Simulation summary

Crystal, System, Method, Remark, Result
gas-phase reaction Ti(OMe)4 + HF → TiF(OMe)3 + MeOH, -, transition-state theory on CCSD(T)//PBE0-D3(BJ), not checked against measurements; the reactants first form a complex; the barrier from the reactants' complex may be much higher, base-10 logarithm of the per-molecule reaction rate in s⁻¹ at 200 °C and p(co-reactant) = 100 Pa 4.9; base-10 logarithm of the per-molecule reaction rate in s⁻¹ at 300 °C and p(co-reactant) = 100 Pa 4.6; base-10 logarithm of the per-molecule reaction rate in s⁻¹ at 400 °C and p(co-reactant) = 100 Pa 4.3
gas-phase reaction ScCl3 + H2O → ScCl2(OH) + HCl, -, transition-state theory on ωB97M(2)//ωB97M-V, not checked against measurements; the saddle lies below the separated products; the reactants first form a complex; a lower saddle may have been missed; the barrier from the reactants' complex may be much higher, base-10 logarithm of the per-molecule reaction rate in s⁻¹ at 200 °C and p(co-reactant) = 100 Pa 5.0; base-10 logarithm of the per-molecule reaction rate in s⁻¹ at 300 °C and p(co-reactant) = 100 Pa 5.5; base-10 logarithm of the per-molecule reaction rate in s⁻¹ at 400 °C and p(co-reactant) = 100 Pa 5.7
gas-phase reaction Ti(C5Me5)(OMe)3 + H2O → Ti(OH)(OMe)3 + C5Me5H, -, transition-state theory on ωB97M(2)//PBE0-D3(BJ), not checked against measurements; the barrier from the reactants' complex may be much higher, base-10 logarithm of the per-molecule reaction rate in s⁻¹ at 200 °C and p(co-reactant) = 100 Pa -11.4; base-10 logarithm of the per-molecule reaction rate in s⁻¹ at 300 °C and p(co-reactant) = 100 Pa -9.0; base-10 logarithm of the per-molecule reaction rate in s⁻¹ at 400 °C and p(co-reactant) = 100 Pa -7.3
gas-phase reaction La(iPr-fmd)3 + H2O → La(OH)(iPr-fmd)2 + HiPr-fmd, "iPr-fmd: N,N'-diisopropylformamidinato", transition-state theory on PBE0-D3(BJ), not checked against measurements; the saddle lies below the separated products; the reactants first form a complex; the barrier from the reactants' complex may be much higher, base-10 logarithm of the per-molecule reaction rate in s⁻¹ at 400 °C and p(co-reactant) = 100 Pa 6.4
gas-phase reaction WO2Cl2 + NH3 → WO2Cl(NH2) + HCl, -, transition-state theory on r²SCAN-D4//PBE0-D3(BJ), not checked against measurements; the barrier from the reactants' complex may be much higher, base-10 logarithm of the per-molecule reaction rate in s⁻¹ at 200 °C and p(co-reactant) = 100 Pa -3.1; base-10 logarithm of the per-molecule reaction rate in s⁻¹ at 300 °C and p(co-reactant) = 100 Pa -2.1; base-10 logarithm of the per-molecule reaction rate in s⁻¹ at 400 °C and p(co-reactant) = 100 Pa -1.3
gas-phase reaction PH2(tBu) + NH3 → PH2(NH2) + isobutane, -, transition-state theory on ωB97M-V//PBE0-D3(BJ), not checked against measurements; the barrier from the reactants' complex may be much higher, base-10 logarithm of the per-molecule reaction rate in s⁻¹ at 200 °C and p(co-reactant) = 100 Pa -29.2; base-10 logarithm of the per-molecule reaction rate in s⁻¹ at 300 °C and p(co-reactant) = 100 Pa -23.7; base-10 logarithm of the per-molecule reaction rate in s⁻¹ at 400 °C and p(co-reactant) = 100 Pa -19.8
gas-phase reaction Rh(acac)3 + H2 → RhH(acac)2 + Hacac, acac: acetylacetonato, transition-state theory on ωB97M-V//PBE0-D3(BJ), not checked against measurements; oxidative addition wasn't searched, base-10 logarithm of the per-molecule reaction rate in s⁻¹ at 200 °C and p(co-reactant) = 100 Pa -12.1; base-10 logarithm of the per-molecule reaction rate in s⁻¹ at 300 °C and p(co-reactant) = 100 Pa -9.0; base-10 logarithm of the per-molecule reaction rate in s⁻¹ at 400 °C and p(co-reactant) = 100 Pa -6.8
the gas-phase reaction BH3 + H2S → BH2(SH) + H2, -, transition-state theory on ωB97M-V//PBE0-D3(BJ), not checked against measurements; the barrier from the reactants' complex may be much higher, base-10 logarithm of the per-molecule reaction rate in s⁻¹ at 200 °C and p(co-reactant) = 100 Pa 1.4; base-10 logarithm of the per-molecule reaction rate in s⁻¹ at 300 °C and p(co-reactant) = 100 Pa 1.7; base-10 logarithm of the per-molecule reaction rate in s⁻¹ at 400 °C and p(co-reactant) = 100 Pa 2.0
gas-phase reaction PdCp(allyl) + H2 → PdCpH + propene, -, transition-state theory on r²SCAN-D4//PBE0-D3(BJ), not checked against measurements; the saddle lies below the separated products; oxidative addition wasn't searched, base-10 logarithm of the per-molecule reaction rate in s⁻¹ at 200 °C and p(co-reactant) = 100 Pa -8.5; base-10 logarithm of the per-molecule reaction rate in s⁻¹ at 300 °C and p(co-reactant) = 100 Pa -6.3; base-10 logarithm of the per-molecule reaction rate in s⁻¹ at 400 °C and p(co-reactant) = 100 Pa -4.7
gas-phase reaction Rh(tfac)3 + H2 → RhH(tfac)2 + Htfac, tfac: trifluoroacetylacetonato, transition-state theory on ωB97M(2)//PBE0-D3(BJ), not checked against measurements; oxidative addition wasn't searched, base-10 logarithm of the per-molecule reaction rate in s⁻¹ at 200 °C and p(co-reactant) = 100 Pa -13.1; base-10 logarithm of the per-molecule reaction rate in s⁻¹ at 300 °C and p(co-reactant) = 100 Pa -10.0; base-10 logarithm of the per-molecule reaction rate in s⁻¹ at 400 °C and p(co-reactant) = 100 Pa -7.8
gas-phase reaction Ru(allyl)2(cod) + H2 → Ru(allyl)H(cod) + propene, "cod: 1,5-cyclooctadiene", transition-state theory on ωB97M(2)//PBE0-D3(BJ), not checked against measurements; oxidative addition wasn't searched, base-10 logarithm of the per-molecule reaction rate in s⁻¹ at 200 °C and p(co-reactant) = 100 Pa -9.3; base-10 logarithm of the per-molecule reaction rate in s⁻¹ at 300 °C and p(co-reactant) = 100 Pa -6.9; base-10 logarithm of the per-molecule reaction rate in s⁻¹ at 400 °C and p(co-reactant) = 100 Pa -5.2
gas-phase reaction Rh(MeCp)(cod) + H2 → RhH(cod) + MeCpH, "cod: 1,5-cyclooctadiene", transition-state theory on ωB97M-V//PBE0-D3(BJ), not checked against measurements; the saddle lies below the separated products; oxidative addition wasn't searched, base-10 logarithm of the per-molecule reaction rate in s⁻¹ at 200 °C and p(co-reactant) = 100 Pa -14.0; base-10 logarithm of the per-molecule reaction rate in s⁻¹ at 300 °C and p(co-reactant) = 100 Pa -10.9; base-10 logarithm of the per-molecule reaction rate in s⁻¹ at 400 °C and p(co-reactant) = 100 Pa -8.7
gas-phase reaction NbMe5 + H2O → NbMe4(OH) + CH4, -, transition-state theory on ωB97M(2)//PBE0-D3(BJ), not checked against measurements; the barrier from the reactants' complex may be much higher, base-10 logarithm of the per-molecule reaction rate in s⁻¹ at 200 °C and p(co-reactant) = 100 Pa -0.1; base-10 logarithm of the per-molecule reaction rate in s⁻¹ at 300 °C and p(co-reactant) = 100 Pa 0.3; base-10 logarithm of the per-molecule reaction rate in s⁻¹ at 400 °C and p(co-reactant) = 100 Pa 0.6
gas-phase reaction MoCl4 + H2 → MoHCl3 + HCl, -, transition-state theory on CCSD(T)//PBE0-D3(BJ), not checked against measurements; oxidative addition wasn't searched, base-10 logarithm of the per-molecule reaction rate in s⁻¹ at 200 °C and p(co-reactant) = 100 Pa -9.7; base-10 logarithm of the per-molecule reaction rate in s⁻¹ at 300 °C and p(co-reactant) = 100 Pa -7.1; base-10 logarithm of the per-molecule reaction rate in s⁻¹ at 400 °C and p(co-reactant) = 100 Pa -5.3
gas-phase reaction B(OMe)3 + HF → BF(OMe)2 + MeOH, -, transition-state theory on CCSD(T)//PBE0-D3(BJ), not checked against measurements; the barrier from the reactants' complex may be much higher, base-10 logarithm of the per-molecule reaction rate in s⁻¹ at 200 °C and p(co-reactant) = 100 Pa -5.6; base-10 logarithm of the per-molecule reaction rate in s⁻¹ at 300 °C and p(co-reactant) = 100 Pa -4.0; base-10 logarithm of the per-molecule reaction rate in s⁻¹ at 400 °C and p(co-reactant) = 100 Pa -3.0
gas-phase reaction B(OEt)3 + NH3 → B(NH2)(OEt)2 + EtOH, -, transition-state theory on ωB97M(2)//PBE0-D3(BJ), not checked against measurements; the barrier from the reactants' complex may be much higher, base-10 logarithm of the per-molecule reaction rate in s⁻¹ at 200 °C and p(co-reactant) = 100 Pa -9.6; base-10 logarithm of the per-molecule reaction rate in s⁻¹ at 300 °C and p(co-reactant) = 100 Pa -7.5; base-10 logarithm of the per-molecule reaction rate in s⁻¹ at 400 °C and p(co-reactant) = 100 Pa -6.0
gas-phase reaction PdCp(allyl) + HF → PdCpF + propene, -, transition-state theory on CCSD(T)//PBE0-D3(BJ), not checked against measurements; the saddle lies below the separated products; a ground state's spin is unsure; the products need a change of spin; the barrier from the reactants' complex may be much higher, base-10 logarithm of the per-molecule reaction rate in s⁻¹ at 200 °C and p(co-reactant) = 100 Pa -8.7; base-10 logarithm of the per-molecule reaction rate in s⁻¹ at 300 °C and p(co-reactant) = 100 Pa -6.6; base-10 logarithm of the per-molecule reaction rate in s⁻¹ at 400 °C and p(co-reactant) = 100 Pa -5.2
the gas-phase reaction Zr(MeCp)2Me(OMe) + NH3 → Zr(MeCp)2(NH2)(OMe) + CH4, -, transition-state theory on CCSD(T)//PBE0-D3(BJ), not checked against measurements; the barrier from the reactants' complex may be much higher, base-10 logarithm of the per-molecule reaction rate in s⁻¹ at 200 °C and p(co-reactant) = 100 Pa -8.5; base-10 logarithm of the per-molecule reaction rate in s⁻¹ at 300 °C and p(co-reactant) = 100 Pa -6.6; base-10 logarithm of the per-molecule reaction rate in s⁻¹ at 400 °C and p(co-reactant) = 100 Pa -5.3
the gas-phase reaction ZnBr2 + H2O → ZnBr(OH) + HBr, -, transition-state theory on r²SCAN-D4//ωB97M-V, not checked against measurements; the saddle lies below the separated products; the barrier from the reactants' complex may be much higher, base-10 logarithm of the per-molecule reaction rate in s⁻¹ at 200 °C and p(co-reactant) = 100 Pa -3.3; base-10 logarithm of the per-molecule reaction rate in s⁻¹ at 300 °C and p(co-reactant) = 100 Pa -1.4; base-10 logarithm of the per-molecule reaction rate in s⁻¹ at 400 °C and p(co-reactant) = 100 Pa -0.5
gas-phase reaction La(iPr-amd)3 + H2O → La(OH)(iPr-amd)2 + HiPr-amd, "iPr-amd: N,N'-diisopropylacetamidinato", transition-state theory on PBE0-D3(BJ), not checked against measurements; the saddle lies below the separated products; the reactants first form a complex; the barrier from the reactants' complex may be much higher, base-10 logarithm of the per-molecule reaction rate in s⁻¹ at 300 °C and p(co-reactant) = 100 Pa 6.9; base-10 logarithm of the per-molecule reaction rate in s⁻¹ at 400 °C and p(co-reactant) = 100 Pa 6.1
the gas-phase reaction B(OEt)3 + H2S → B(OEt)2(SH) + EtOH, -, transition-state theory on r²SCAN-D4//PBE0-D3(BJ), not checked against measurements; the barrier from the reactants' complex may be much higher, base-10 logarithm of the per-molecule reaction rate in s⁻¹ at 200 °C and p(co-reactant) = 100 Pa -8.7; base-10 logarithm of the per-molecule reaction rate in s⁻¹ at 300 °C and p(co-reactant) = 100 Pa -6.8; base-10 logarithm of the per-molecule reaction rate in s⁻¹ at 400 °C and p(co-reactant) = 100 Pa -5.4
gas-phase reaction SiMe4 + HF → SiMe3F + CH4, -, transition-state theory on r²SCAN-D4//PBE0-D3(BJ), not checked against measurements; the barrier from the reactants' complex may be much higher, base-10 logarithm of the per-molecule reaction rate in s⁻¹ at 200 °C and p(co-reactant) = 100 Pa -10.9; base-10 logarithm of the per-molecule reaction rate in s⁻¹ at 300 °C and p(co-reactant) = 100 Pa -8.5; base-10 logarithm of the per-molecule reaction rate in s⁻¹ at 400 °C and p(co-reactant) = 100 Pa -6.7
the gas-phase reaction Hf(MeCp)2Me(OMe) + NH3 → Hf(MeCp)2Me(NH2) + MeOH, -, transition-state theory on ωB97M-V, not checked against measurements; the barrier from the reactants' complex may be much higher, base-10 logarithm of the per-molecule reaction rate in s⁻¹ at 200 °C and p(co-reactant) = 100 Pa -7.4; base-10 logarithm of the per-molecule reaction rate in s⁻¹ at 300 °C and p(co-reactant) = 100 Pa -5.9; base-10 logarithm of the per-molecule reaction rate in s⁻¹ at 400 °C and p(co-reactant) = 100 Pa -4.8
gas-phase reaction AlHMe2 + NH3 → AlHMe(NH2) + CH4, -, transition-state theory on PBE0-D3(BJ), not checked against measurements; the barrier from the reactants' complex may be much higher, base-10 logarithm of the per-molecule reaction rate in s⁻¹ at 200 °C and p(co-reactant) = 100 Pa 1.8; base-10 logarithm of the per-molecule reaction rate in s⁻¹ at 300 °C and p(co-reactant) = 100 Pa 1.9; base-10 logarithm of the per-molecule reaction rate in s⁻¹ at 400 °C and p(co-reactant) = 100 Pa 2.1
gas-phase reaction Mg(NEtMe)2 + NH3 → Mg(NH2)(NEtMe) + HNEtMe, -, transition-state theory on PBE0-D3(BJ), not checked against measurements; the saddle lies below the separated products; the reactants first form a complex; the barrier from the reactants' complex may be much higher; at the collision or kT/h limit, base-10 logarithm of the per-molecule reaction rate in s⁻¹ at 300 °C and p(co-reactant) = 100 Pa 6.9; base-10 logarithm of the per-molecule reaction rate in s⁻¹ at 400 °C and p(co-reactant) = 100 Pa 6.9
the gas-phase reaction Al(tBu)3 + NH3 → Al(tBu)2(NH2) + isobutane, -, transition-state theory on ωB97M(2)//PBE0-D3(BJ), not checked against measurements; the barrier from the reactants' complex may be much higher, base-10 logarithm of the per-molecule reaction rate in s⁻¹ at 200 °C and p(co-reactant) = 100 Pa 0.5; base-10 logarithm of the per-molecule reaction rate in s⁻¹ at 300 °C and p(co-reactant) = 100 Pa 0.9; base-10 logarithm of the per-molecule reaction rate in s⁻¹ at 400 °C and p(co-reactant) = 100 Pa 1.1
gas-phase reaction GaMe2Cl + NH3 → GaMeCl(NH2) + CH4, -, transition-state theory on CCSD(T)//PBE0-D3(BJ), not checked against measurements; the barrier from the reactants' complex may be much higher, base-10 logarithm of the per-molecule reaction rate in s⁻¹ at 200 °C and p(co-reactant) = 100 Pa -7.0; base-10 logarithm of the per-molecule reaction rate in s⁻¹ at 300 °C and p(co-reactant) = 100 Pa -5.3; base-10 logarithm of the per-molecule reaction rate in s⁻¹ at 400 °C and p(co-reactant) = 100 Pa -4.0
gas-phase reaction InH3 + H2O → InH2(OH) + H2, -, transition-state theory on PBE0-D3(BJ), not checked against measurements; the barrier from the reactants' complex may be much higher, base-10 logarithm of the per-molecule reaction rate in s⁻¹ at 200 °C and p(co-reactant) = 100 Pa -1.3; base-10 logarithm of the per-molecule reaction rate in s⁻¹ at 300 °C and p(co-reactant) = 100 Pa -0.4; base-10 logarithm of the per-molecule reaction rate in s⁻¹ at 400 °C and p(co-reactant) = 100 Pa 0.3
the gas-phase reaction Al(iBu)3 + NH3 → Al(iBu)2(NH2) + isobutane, -, transition-state theory on ωB97M(2)//PBE0-D3(BJ), not checked against measurements; the barrier from the reactants' complex may be much higher, base-10 logarithm of the per-molecule reaction rate in s⁻¹ at 200 °C and p(co-reactant) = 100 Pa -0.4; base-10 logarithm of the per-molecule reaction rate in s⁻¹ at 300 °C and p(co-reactant) = 100 Pa 0.2; base-10 logarithm of the per-molecule reaction rate in s⁻¹ at 400 °C and p(co-reactant) = 100 Pa 0.6
gas-phase reaction Ta(NMe2)5 + HF → TaF(NMe2)4 + HNMe2, -, transition-state theory on PBE0-D3(BJ), not checked against measurements; the reactants first form a complex; the barrier from the reactants' complex may be much higher; at the collision or kT/h limit, base-10 logarithm of the per-molecule reaction rate in s⁻¹ at 200 °C and p(co-reactant) = 100 Pa 6.9
the gas-phase reaction RhCp(CO)2 + NH3 → Rh(NH2)(CO)2 + CpH, -, transition-state theory on r²SCAN-D4//PBE0-D3(BJ), not checked against measurements; the saddle lies below the separated products; the barrier from the reactants' complex may be much higher, base-10 logarithm of the per-molecule reaction rate in s⁻¹ at 200 °C and p(co-reactant) = 100 Pa -10.7; base-10 logarithm of the per-molecule reaction rate in s⁻¹ at 300 °C and p(co-reactant) = 100 Pa -7.7; base-10 logarithm of the per-molecule reaction rate in s⁻¹ at 400 °C and p(co-reactant) = 100 Pa -6.2
the gas-phase reaction HfCp2Cl2 + NH3 → HfCpCl2(NH2) + CpH, -, transition-state theory on ωB97M(2)//PBE0-D3(BJ), not checked against measurements; the barrier from the reactants' complex may be much higher, base-10 logarithm of the per-molecule reaction rate in s⁻¹ at 200 °C and p(co-reactant) = 100 Pa -13.2; base-10 logarithm of the per-molecule reaction rate in s⁻¹ at 300 °C and p(co-reactant) = 100 Pa -10.4; base-10 logarithm of the per-molecule reaction rate in s⁻¹ at 400 °C and p(co-reactant) = 100 Pa -8.5